Calculated properties

compound & space group & system & theory & remark & result \\
\hline
Sc$_{6}$Pb$_{5}$ & Ibam, no. 72 & r²SCAN geometry, c < a < b setting & r2SCAN + SOC & - & ballistic conductance per area (across the (111) plane) 0.118 ×10¹⁵ S/m² \\
gas-phase dissociation GaCl2(OtBu) → GaCl(OtBu) + Cl & - & - & r2SCAN-D4//ωB97X-D3(BJ) & not checked against measurements & bond dissociation energy at 0 K 4.12 eV \\
amorphous indium zinc oxide with an atomic In:Zn ratio of 5:1 & - & In atom (neighbours O at 2.09, 2.11, 2.15, 2.15 and 2.31 Å; nearest metal In at 3.09 Å; 2.41 Å from the defect) at an O vacancy (charge +1; the missing O was bonded to 3 In; nearest metals In at 2.3 Å, In at 2.4 Å, In at 2.8 Å, In at 3.0 Å and In at 3.2 Å) & LAK on r2SCAN geometries & not checked against measurements; a learned potential made the glass; it may ionize in a larger cell; the isotropic part lacks core polarization; this form is never the stable one in HSE06 & isotropic ¹¹⁵In hyperfine coupling 180 MHz; principal ¹¹⁵In hyperfine value (smallest in size) 169 MHz; principal ¹¹⁵In hyperfine value (middle in size) 170 MHz; principal ¹¹⁵In hyperfine value (largest in size) 201 MHz \\
WSi2 & I4/mmm & Mo on Si's site & RPBE on r2SCAN geometries & not checked against measurements; may not be converged with the cell's size & solution energy (against bulk Mo and bulk Si) 3.41 eV \\
solid Ti(C5H5)2(OMe)Cl & - & molecular solid, SG Pbca, 8 f.u./cell & rev-vdW-DF2 & - & mean Ti-Cl bond length 2.422 Å; mean Ti-O bond length 1.850 Å; mean Ti-C bond length 2.411 Å; shortest intermolecular Cl-H contact 2.70 Å; shortest intermolecular C-H contact 2.67 Å; shortest intermolecular C-C contact 3.26 Å \\
NH$_{2}$NH on the (110) surface of molybdenum precovered with 6.2 bromine atoms per nm² & - & cell cross-section 1.12 nm^2 & rev-vdW-DF2 & this method missed its lab check on clean surfaces & formation energy (against NH3(g) and H2(g)) 0.01 eV; change in adsorption energy from the clean surface (positive if weaker) 0.39 eV \\
non-crystalline SiO$_{2}$ with 4.1 surface OH groups per square nanometer & - & reaction O-H* + B2H6 → O-BH2* + BH3* + H2 (with further changes of bonds), simulation cell cross-section 1.45 nm² & HSE06-D3(BJ)//r2SCAN+rVV10 & not checked against measurements; one patch of a glass that a learned potential made; the slab has a lower form & reaction energy (from the separated reactants to the separated products, with the surface annealed) -0.01 eV \\
gaseous CFI2 & - & name: fluorodiiodomethyl radical & ωB97X-D3(BJ) & - & zero-point energy 0.191 eV \\
unmodified platinum (111) & - & ordered monolayer of the thiol C18H38S (R-SH → RS* + ½ H2, R = octadecyl), grafting density 3.75 molecules/nm², 1 per simulation cell & optB88-vdW on rev-vdW-DF2 geometries & this kind of calculation missed its lab check; such changes were mostly too negative; noisy by about 0.05 eV & change in work function on coating -2.07 eV \\
the gas-phase dissociation Nb(NH2)3⁺ → Nb(NH2)2⁺ + NH2 & - & - & ωB97M-V//ωB97X-D3(BJ) & not checked against measurements & dissociation energy at 0 K 4.46 eV \\
the gas-phase dissociative electron attachment e⁻ + Nb(NtBu)H3 → NbH3 + NtBu⁻ & - & - & PBE0-D3(BJ)//ωB97X-D3(BJ) & not checked against measurements; a structure keeps a stray imaginary mode & thermochemical threshold energy at 0 K 5.57 eV \\
gas-phase dissociative ionization e⁻ + BHMeCl → BHCl⁺ + CH3 + 2 e⁻ & - & - & PBE0-D3(BJ)//ωB97X-D3(BJ) & not checked against measurements & thermochemical threshold energy at 0 K 12.12 eV \\
polar orthorhombic (Pca21) ZrO$_{2}$ with Ba on 3.12% of the cation sites and compensating vacancies on 1.56% of the O sites & - & lattice-matched to the polar phase's (001) plane under +3% biaxial strain, own minimum-energy orientation, cation disorder from a single Zr$_{31}$BaO$_{63}$ SQS & r2SCAN & not checked against measurements & shortest edge of the pseudocubic cell 5.004 Å; middle edge of the pseudocubic cell 5.227 Å; longest edge of the pseudocubic cell 5.467 Å \\
SiHMe3 adsorbed on bare RuAl(110) & - & coverage 1.00 per nm², intact & r2SCAN+rVV10 & at best metastable, as a reacted form is lower in r2SCAN+rVV10 & deformation energy of the surface 0.02 eV; deformation energy of the adsorbate 0.06 eV; interaction energy of the deformed adsorbate and surface -0.75 eV; nonlocal dispersion term of the adsorption energy -0.38 eV \\
Ca-Si co-doped h-BN-like GaN (12.5% Ca, 12.5% Si of cation sites), constrained to be planar & - & zero stress, one Ga$_{36}$Ca$_{6}$Si$_{6}$N$_{48}$ special quasirandom structure (SQS) & HSE06 on r2SCAN+rVV10 geometries & not checked against measurements & energy relative to the wurtzite phase 420.7 meV per formula unit \\
initially bare rutile TiO2(110), after replacing 5.2 O per nm² by 2 Br each & - & 1.15 nm² cell & HSE06//r2SCAN+rVV10 & a rebuilt layer, which a real surface needn't reach; sensitive to the slab's thickness & shift of the vacuum level from the unmodified surface (against the potential deep in the slab) 0.88 eV \\
Si dangling bond (three O back bonds) near the SiO$_{2}$/Si(001) interface (model 2) & - & 2.6 Å into the amorphous SiO2 from interface 1, total charge 0, reaction: among the atoms of Si• + HCl, a step that breaks H-Cl and Si-H and forms Si-H and Si-Cl & HISS + transition-state theory with a kT/h prefactor & one path at one site in one model; a more direct path may be much lower; the dangling bond's spin starts on another atom; not checked against measurements & log10 of the zero-point-corrected forward rate per second (at 125 °C) -2.1; log10 of the zero-point-corrected forward rate per second (at 400 °C) 4.3; log10 of the zero-point-corrected reverse rate per second (at 125 °C) -0.8; log10 of the zero-point-corrected reverse rate per second (at 400 °C) 5.0 \\
SiH$_{2}$Cl$_{2}$/W(110) adsorption system & - & - & r2SCAN+rVV10//rev-vdW-DF2 & the same calculation in rev-vdW-DF2 missed its lab check; some starts fell apart, so it may be short-lived & adsorption energy (negative if bound) -3.16 eV; formation energy (against HCl(g), SiH4(g) and H2(g)) -4.83 eV \\
amorphous indium zinc oxide with an atomic In:Zn ratio of 1:1 & - & O atom (bonded to 4 In; 3.89 Å from the defect) at interstitial H (charge +1; as a hydroxyl; nearest metals Zn at 2.4 Å, Zn at 2.6 Å, In at 2.6 Å, In at 2.8 Å and In at 3.0 Å) & HSE06 on r2SCAN geometries & such values missed their lab check; a learned potential made the glass & quadrupole coupling C_Q of ¹⁷O 3.43 MHz \\
NiAl & Pm$\bar{3}$m, no. 221 & substitutional Hf on the Ni sublattice at an anti-phase boundary on (112), 1/2[11$\bar{1}$] translation across the fault plane & PBEsol on r2SCAN geometries & not checked against measurements; the reference site may not be converged; may be too low, as whole planes slid & segregation energy (on the site nearest the fault plane, negative if bound) -1.527 eV \\
layered hexagonal (held flat) AlN with Zn on 4.17% of the cation sites and Zr on 4.17% of the cation sites & - & stress-free, one quasi-random Al44Zn2Zr2N48 cell & LDA & not checked against measurements & lattice constant a 3.300 Å; lattice constant c 4.158 Å \\
the aqueous cleavage of the Ge-H bond of GeH(GeH3)2-H (a cluster model of germanium) by OH⁻ & - & 4 further explicit waters, etchant at 1 mol/L, direct path with no adduct & PBE0-D3(BJ)/SMD//B3LYP-D4 & this method missed its lab check & Gibbs energy of the reactant complex relative to the separated reactants (25 °C) 28.4 kJ/mol; Gibbs energy of the intermediate relative to the separated reactants (with the bond broken and a new group on the center, 25 °C) 110.2 kJ/mol; Gibbs energy of the second transition state relative to the separated reactants (H transfer, 25 °C) 113.2 kJ/mol; Gibbs energy of the product complex relative to the separated reactants (25 °C) 24.2 kJ/mol \\
Si$_{0.5}$Ge$_{0.5}$(100)-(2×1) slab whose dimer atoms each carry one H & - & surface Si atom (bonded to Si and 2 Ge, and to Mo of the adsorbate; 0.1 Å below the adsorbate-free surface's top heavy atom) beside the adsorbed product of the step Si-H* + MoO2Cl2 → Si-MoO2Cl* + HCl, coverage 0.82 × 10¹⁴ cm⁻² & HSE06 ΔSCF on r2SCAN+rVV10 geometries & its lab check passed, but had no case like this; one random arrangement of the alloy; the product may have lower forms & core-level Si 2p3/2 binding energy (from the vacuum level of the adsorbate-free surface, calibrated to one measured line) 104.03 eV; core-level Si 2p3/2 binding-energy shift (relative to the substrate's own line) 0.03 eV \\
zinc-blende GaSb & - & substitutional magnesium on the gallium site, Δμ$_{i}$ = 0 for all elements, relative to the elemental phases & rev-vdW-DF2 with HSE06 band edges & an unsure finite-size correction; not checked against measurements & formation energy with Fermi level in mid gap 0.05 eV; most stable charge with Fermi level in mid gap -1 e \\